Simulation summary

PBEsol gives trigonal In<sub>2</sub>GaAs<sub>2</sub>Sb (P-3m1, #164) an elastic stiffness constant C<sub>33</sub> of 92.41 GPa, an elastic stiffness constant C<sub>44</sub> of 38.81 GPa, a Poisson's ratio from the Hill-averaged bulk and shear moduli of 0.334, a polycrystalline longitudinal sound velocity of 3.806 km/s, a transverse sound velocity v<sub>t</sub> of the polycrystalline aggregate of 1.900 km/s and an elastic-constant Debye temperature T<sub>D</sub> of 223.8 K.
HSE06 predicts that hexagonal intermetallic Sc<sub>3</sub>Zn<sub>4</sub>Sn<sub>2</sub> (P-62m, #189) has an elastic stiffness constant C<sub>33</sub> of 139.5 GPa, an elastic stiffness constant C<sub>44</sub> of 72.45 GPa, a highest Γ-point phonon frequency of the simulation cell of 249.3 cm^-1, a Poisson's ratio from the Hill-averaged bulk and shear moduli of 0.226, a polycrystalline longitudinal sound velocity of 5.044 km/s and a transverse sound velocity v<sub>t</sub> of the polycrystalline aggregate of 3.001 km/s.
PBEsol predicts that tetragonal intermetallic TiPd<sub>4</sub> (I4/m, #87) has an elastic stiffness constant C<sub>33</sub> of 249.3 GPa, an elastic stiffness constant C<sub>44</sub> of 99.38 GPa, a Poisson's ratio from the Hill-averaged bulk and shear moduli of 0.352, a polycrystalline longitudinal sound velocity of 5.176 km/s, a transverse sound velocity v<sub>t</sub> of the polycrystalline aggregate of 2.475 km/s and an elastic-constant Debye temperature T<sub>D</sub> of 339.2 K.
PBEsol gives tetragonal tantalum tungsten carbide Ta<sub>4</sub>WC<sub>5</sub> (I4/mmm, #139) an elastic stiffness constant C<sub>33</sub> of 770.7 GPa, an elastic stiffness constant C<sub>44</sub> of 169.5 GPa, a Poisson's ratio from the Hill-averaged bulk and shear moduli of 0.247, a polycrystalline longitudinal sound velocity of 6.561 km/s, a transverse sound velocity v<sub>t</sub> of the polycrystalline aggregate of 3.804 km/s and an elastic-constant Debye temperature T<sub>D</sub> of 568.7 K.
PBEsol gives tetragonal intermetallic Nb<sub>8</sub>V (I4/mmm, #139) an elastic stiffness constant C<sub>33</sub> of 268.7 GPa, an elastic stiffness constant C<sub>44</sub> of 16.57 GPa and a Poisson's ratio from the Hill-averaged bulk and shear moduli of 0.422.
PBEsol predicts that Sn3Sb2As (I4/mmm) has an elastic stiffness constant C<sub>33</sub> of 142.9 GPa, an elastic stiffness constant C<sub>44</sub> of 17.75 GPa, a Poisson's ratio from the Hill-averaged bulk and shear moduli of 0.292, a polycrystalline longitudinal sound velocity of 3.830 km/s, a transverse sound velocity v<sub>t</sub> of the polycrystalline aggregate of 2.077 km/s and an elastic-constant Debye temperature T<sub>D</sub> of 231.0 K.
PBEsol predicts that Y3Pt2AuZn3 (P-62m) has an elastic stiffness constant C<sub>33</sub> of 133.4 GPa, an elastic stiffness constant C<sub>44</sub> of 47.21 GPa, a Poisson's ratio from the Hill-averaged bulk and shear moduli of 0.348, a polycrystalline longitudinal sound velocity of 3.973 km/s, a transverse sound velocity v<sub>t</sub> of the polycrystalline aggregate of 1.919 km/s and an elastic-constant Debye temperature T<sub>D</sub> of 239.6 K.
PBEsol predicts that rhombohedral niobium nitride Nb<sub>3</sub>N<sub>2</sub> (R-3c, #167) has an elastic stiffness constant C<sub>33</sub> of 446.6 GPa, an elastic stiffness constant C<sub>44</sub> of 146.3 GPa, a Poisson's ratio from the Hill-averaged bulk and shear moduli of 0.297, a polycrystalline longitudinal sound velocity of 7.560 km/s, a transverse sound velocity v<sub>t</sub> of the polycrystalline aggregate of 4.060 km/s and an elastic-constant Debye temperature T<sub>D</sub> of 586.6 K.